Simulation summary

We ran optB88-vdW//rev-vdW-DF2 on CH3N/δ-Ni2Si(100) (Ni-terminated, axes b < a < c) (remark: the same calculation in rev-vdW-DF2 missed its lab check) and found that its energy of formation from CH4(g), NH3(g) and H2(g) is 0.76 eV.

We ran transition-state theory on r2SCAN+rVV10 on one NO molecule in non-crystalline SiCN hydrogenated to 21 at.% H (cell formula Si46N32C26H28) (at the bottleneck of one simulation cell, centered 1.83 Å from the nearest atom of the unperturbed glass, shortest guest–host contact O···H 1.93 Å) (remark: not checked against measurements; the glass is a bond-switching model; the search can miss sites where the gas takes an electron or reacts; for the intact gas, which may also react with the glass; the gas reacts beyond the saddle; uncertain by an order of magnitude or more; a real film may be far more permeable) and found that its log₁₀[P/(mol m⁻¹ s⁻¹ Pa⁻¹)] (that cell, dilute gas, 25 °C) is -31.6, its log₁₀[P/(mol m⁻¹ s⁻¹ Pa⁻¹)] (that cell, dilute gas, 200 °C) is -25.7 and its log₁₀[P/(mol m⁻¹ s⁻¹ Pa⁻¹)] (that cell, dilute gas, 400 °C) is -22.7.

We ran HSE06 ΔSCF on r2SCAN geometries on a Ga atom (with a share of the trapped electrons; neighbours O at 1.83, 1.89 and 1.91 Å; nearest metal In at 2.66 Å; 1.68 Å from the defect) at an O vacancy (charge 0; the missing O was bonded to 1 In, 1 Ga and 1 Zn; nearest metals In at 1.6 Å, Ga at 1.7 Å, Zn at 2.2 Å, Zn at 3.0 Å and Ga at 3.6 Å) in am-InGaZnO4 (remark: not checked against measurements; a learned potential made the glass) and found that its core-electron binding energy shift ΔCEBE of Ga 2p from the Ga mean in the defect-free film is 0.05 eV.

When an O atom (bonded to 1 Ga and 2 Zn; 3.32 Å from the defect) at an O vacancy (charge +2; the missing O was bonded to 1 Ga and 2 Zn; nearest metals Zn at 2.0 Å, Ga at 2.1 Å, Zn at 2.3 Å, In at 3.5 Å and Ga at 3.6 Å) in amorphous In-Ga-Zn oxide (In:Ga:Zn = 4:2:3) is calculated with r²SCAN (remark: such values missed their lab check; a learned potential made the glass), the ¹⁷O QCC (C_Q) is 6.04 MHz and the asymmetry parameter η of the electric field gradient tensor is 0.33.

We ran r2SCAN+rVV10 on wurtzite GaN with Be on 16.7% of the cation sites and Sn on 16.7% of the cation sites (stress-free, one quasi-random Ga32Be8Sn8N48 cell, lowest unconstrained path found for polarization reversal in 48 formula units) (remark: not checked against measurements) and found that its energy barrier for polarization reversal is 100.6 meV per formula unit.

When gaseous CH2FCH=CH2⁺ (doublet, cation of: 3-fluoropropene) is calculated with ωB97X-D3(BJ), the Hirshfeld N_α − N_β for the CH group is 0.34 and the Hirshfeld atomic spin population of fluorine is 0.01.

We ran rev-vdW-DF2 on an antiparallel bilayer of GaSe-type AlS on H-MoTe2 in AbA AccA stacking (stacking sequence read from the bottom up, capital letters denote anions, lattice-matched by strain) (remark: not checked against measurements) and found that its electrostatic potential of the top vacuum region relative to the bottom one is 19.3 mV.

When a free-standing (001) slab of monoclinic (P21/c) ZrO2 with 6 cation layers (4 H2O adsorbed on each surface per 27 Å² cell) is calculated with HSE06 on r2SCAN+rVV10 geometries (remark: not checked against measurements; some molecules are loosely bound and turn easily; sensitive to the arrangement of H; the k-mesh can miss a band edge), the average ionization potential of the two surfaces is 7.63 eV, the electron affinity referenced to the mean vacuum level of the two surfaces is 2.30 eV and the calculated band gap E_g (counting any surface states) is 5.3 eV.